Computed values

* Hf3TiIn2C2 (hafnium titanium indium carbide) (P3m1, No. 156): r²SCAN shear modulus 101 GPa, Young's modulus 244 GPa, Poisson ratio 0.20, density 10.2 g/cm³, hydrostatic bulk modulus 137 GPa, universal anisotropy index 0.06
* TiCrAg (P4/nmm): r²SCAN shear modulus 60.4 GPa, Young's modulus 153 GPa, Poisson ratio 0.27, density 7.32 g/cm³, hydrostatic bulk modulus 109 GPa, universal anisotropy index 0.53
* CuZn2F6 (copper zinc fluoride) (P2_1/c, No. 14): r²SCAN shear modulus 22.1 GPa, Young's modulus 59.4 GPa, Poisson ratio 0.35, density 4.69 g/cm³, hydrostatic bulk modulus 56.7 GPa, universal anisotropy index 1.4
* AgPdO3 (Cmmm): r²SCAN shear modulus 45.9 GPa, Young's modulus 127 GPa, Poisson ratio 0.38, density 7.40 g/cm³, hydrostatic bulk modulus 176 GPa, universal anisotropy index 3.3
* MnSc2TeO8 (Cmmm, No. 65): r²SCAN+U shear modulus 99.0 GPa, Young's modulus 253 GPa, Poisson ratio 0.28, density 4.92 g/cm³, hydrostatic bulk modulus 182 GPa, universal anisotropy index 2.0
* CaLaZnGe (calcium lanthanum zinc germanide) (F-43m, No. 216): r²SCAN shear modulus 29.8 GPa, Young's modulus 75.1 GPa, Poisson ratio 0.26, density 5.24 g/cm³, hydrostatic bulk modulus 52.1 GPa, universal anisotropy index 0.47
* V3Te2Se2 (C2/m, No. 12): r²SCAN shear modulus 43.1 GPa, Young's modulus 104 GPa, Poisson ratio 0.21, density 6.07 g/cm³, hydrostatic bulk modulus 58.3 GPa, universal anisotropy index 0.27
* BaPt4B (barium platinum boride) (P6/mmm, No. 191): r²SCAN shear modulus 47.7 GPa, Young's modulus 130 GPa, Poisson ratio 0.37, density 14.8 g/cm³, hydrostatic bulk modulus 160 GPa, universal anisotropy index 0.34
* Ag5Zn2Al4 intermetallic (C2/m, No. 12): r²SCAN shear modulus 35.7 GPa, Young's modulus 95.2 GPa, Poisson ratio 0.33, density 7.10 g/cm³, hydrostatic bulk modulus 92.6 GPa, universal anisotropy index 0.67
* Sr3NbO6 (strontium niobium oxide) (P2_1/c, No. 14): r²SCAN shear modulus 44.6 GPa, Young's modulus 117 GPa, Poisson ratio 0.31, density 4.92 g/cm³, hydrostatic bulk modulus 104 GPa, universal anisotropy index 0.39
* BaAgGaF6 (barium silver gallium fluoride) (P312, No. 149): r²SCAN shear modulus 12.9 GPa, Young's modulus 36.0 GPa, Poisson ratio 0.39, density 4.68 g/cm³, hydrostatic bulk modulus 51.9 GPa, universal anisotropy index 2.9
* Mg2Ir3PtSi4 (magnesium iridium platinum silicide) (P-4m2, No. 115): r²SCAN shear modulus 53.0 GPa, Young's modulus 145 GPa, Poisson ratio 0.36, density 9.80 g/cm³, hydrostatic bulk modulus 176 GPa, universal anisotropy index 0.62